With HSE06+D3, we obtain for β-SnS a formation enthalpy of -0.5 eV atom⁻¹. Measurements on SnS (Pnma) find a formation enthalpy of -100 kJ/mol (298 K).